DFT results

At the r2SCAN level, GaIn5NP4As [No. 146] shows a mean atomic volume of 23 Å^3/atom.